With LAK on r2SCAN geometries, we obtain for an O atom (bonded to 4 In; 2.75 Å from the defect) at interstitial H (charge +1; as a hydroxyl; nearest metals In at 2.5 Å, In at 2.5 Å, In at 2.7 Å, In at 2.8 Å and In at 2.9 Å) in a-In2O3 (remark: such values missed their lab check; a learned potential made the glass) a ¹⁷O quadrupolar coupling constant C_Q of -1.96 MHz.
Calculations on the intermediate in the aqueous cleavage of the Si-N bond of Si(OH)3-NHSi(OH)3 (a cluster model of silicon nitride) by HF2⁻ (3 further explicit waters, etchant at 1 mol/L, associative path; at this point: adduct) with B3LYP-D4/C-PCM yield a Si–N distance to the leaving group of 2.013 Å, a silicon–fluorine distance in the new bond of 1.699 Å and an angle of the new bond relative to the bond to the leaving group of 176 deg.
Calculations on Co on Ru's site in RuSi (Pm-3m) with r2SCAN + defect scattering theory (remark: not checked against measurements; it's magnetic in only some functionals) yield a specific residual resistivity (dilute limit) of 2.13 μΩ cm per at.%.
Calculations on an isolated system of one neutral zinc atom and one neutral tin atom (b = 0 trajectory on the lowest electronic state found, as a function of relative translational energy) with scalar-relativistic PBE0 (remark: not checked against measurements) yield an apsis of the collision at 1 eV of 2.038 Å, an apsis of the collision at 3 eV of 1.877 Å, an apsis of the collision at 10 eV of 1.633 Å, an apsis of the collision at 30 eV of 1.381 Å, an apsis of the collision at 100 eV of 1.112 Å and an apsis of the collision at 300 eV of 0.878 Å.
With hybrid DFT (HSE06), we obtain for ZrO2 in the P21/c phase with Si/(total cations) = 12.5% and the dopants filling adjacent cation sheets one at a time perpendicular to the polar cell's a axis (variable-cell relaxation to zero stress, Zr28Si4O64 supercell) an ε_r^S (static, mean) of 19.1, a lowest eigenvalue of the clamped static dielectric tensor of 15.7, a middle eigenvalue of the static dielectric tensor at fixed strain of 20.3 and a maximum principal static dielectric constant, strain-clamped of 21.3.
Calculations on a Ga atom (bonded to 4 O; 3.66 Å from the defect) at an O vacancy (charge +2; the missing O was bonded to 1 In, 2 Ga and 1 Zn; nearest metals Ga at 2.1 Å, Ga at 2.2 Å, In at 2.5 Å, Zn at 2.8 Å and Ga at 3.7 Å) in underdense amorphous InGaZnO4 of density 5.53 g/cm³ with HSE06 on r2SCAN geometries (remark: such values missed their lab check; a learned potential made the glass; the sign means little, as η is near 1) yield a ⁷¹Ga quadrupole coupling constant (C_Q) of -20.1 MHz.
Calculations on a free-standing (110) film of 8 cation layers cut from monoclinic (P21/c) ZrO2 (in-plane lattice relaxed, with areas as cut, bare) with r2SCAN+rVV10 (remark: not checked against measurements; the k-mesh can miss a band edge) yield a mean electron affinity χ of the two faces, referenced to the bulk conduction band minimum of 2.02 eV.
Calculations on rutile TiO2 with 1 Ge for Ti in 8 formula units ((110) film at +2% biaxial strain, space group Cm, the ideal rutile cell's axes a ≤ b) with DFT (PBEsol) (remark: not checked against measurements; functionals disagree on whether it's polar; for one orientation of the dopants; the soft mode is very sensitive to the pseudopotentials; the cell is polar, so this may be a frozen ferroelectric's response; undoped rutile TiO2 comes out much too soft; includes local shifts around the defects) yield a polarization P from ionic displacements and formal charges of 9.5 μC/cm2.
Calculations on PtTl2 (I4/mcm) (r2SCAN structure) with PBEsol + Boltzmann transport with a constant mean free path (remark: the same calculation in r2SCAN missed its lab check) yield an apparent carrier density 1/(e·abs(⟨R_H⟩)) at 295 K of 1.68 ×10²² cm⁻³ and a μ_H/λ at 295 K (mean free path λ in nm) of 2.33 cm² V⁻¹ s⁻¹.
With RPBE, we obtain for Cu (Fm-3m) (fully relaxed (111)[11-2] shear deformation) a true stress in shear at 1.4% strain of 0.41 GPa, a true stress in shear at 3.5% strain of 0.93 GPa, a true stress in shear at 7% strain of 1.56 GPa, a true stress in shear at 10.5% strain of 1.90 GPa, a true stress in shear at 11.4% strain of 1.94 GPa and a true stress in shear at 12.2% strain of 1.97 GPa.
With scalar-relativistic r2SCAN, we obtain for an isolated pair of neutral In and Re atoms (lowest electronic state found, the interaction energy over the bare nuclei's repulsion) (remark: not checked against measurements; lacks spin-orbit coupling, which matters here) a screening function at an interatomic distance of 1.1 Å of 0.00373, a screening function at an interatomic distance of 1.2 Å of 0.00267, a screening function at an interatomic distance of 1.3 Å of 0.00191, a screening function at an interatomic distance of 1.4 Å of 0.00136, a screening function at an interatomic distance of 1.5 Å of 0.000964 and a screening function at an interatomic distance of 1.6 Å of 0.000678.
Calculations on Ca+Ti co-substituted AlN in the zinc blende structure (cation site fractions: Ca 16.7%, Ti 16.7%) (cell and ions relaxed to zero stress, single Al32Ca8Ti8N48 SQS cell) with r2SCAN+rVV10 yield a mean Bader charge on Al atoms of 2.48 e, a mean Bader charge on Ti atoms of 2.01 e, a mean Bader charge on Ca atoms of 1.43 e and a mean Bader charge on N atoms of -2.23 e.
Calculations on Sc-doped anatase TiO2 (3 Sc substituting for Ti and 1 interstitial Sc per 12 formula units) (relaxed to zero stress, lowest-energy configuration sampled, SG P1, axes as in ideal anatase, a ≤ b) with DFT (LDA) (remark: the same calculation in PBEsol on the r2SCAN+rVV10 structure missed its lab check) yield an ion-clamped dielectric constant in the a direction of 5.95, an ion-clamped dielectric constant along b of 5.68 and a high-frequency dielectric constant along c of 5.48.
With a mean-field microkinetic model on optB88-vdW//rev-vdW-DF2 (worse than guessing on published processes), we obtain for iridium thermal ALD on the Ir(111) surface by alternating Ir(acac)(CO)2 and CH3CH2OH pulses (doses: 10 Pa for 2 s then 100 Pa for 10 s, with 5 s purges, acac: acetylacetonate) (remark: this model missed its lab check; the model has no sink for the precursor's carbon, so any that stays limits growth; no growth of Ir, with solid C favoured; that may be false, as this functional puts deposition too far uphill) a net per-cycle Ir growth at 100 °C of 0.00 atoms/nm² and a net per-cycle Ir growth at 200 °C of 0.00 atoms/nm².
Calculations on the gas-phase reaction GeMe3(CF3) → GeMe3 + CF3 with a collision-limit estimate on PBE0-D3(BJ) (remark: not checked against measurements) yield a log10 of the upper limit to the high-pressure-limit rate constant (s⁻¹) at 200 °C of -16.6, a log10 of the upper limit to the high-pressure-limit rate constant (s⁻¹) at 300 °C of -10.3 and a log10 of the upper limit to the high-pressure-limit rate constant (s⁻¹) at 400 °C of -5.9.
With scalar-relativistic r2SCAN, we obtain for an isolated system of one neutral oxygen atom and one neutral magnesium atom (lowest electronic state found, unrestricted calculation) a net unpaired electron count at an internuclear distance of 0.8 Å of 0.00 and a net unpaired electron count at an internuclear distance of 0.9 Å of 0.00.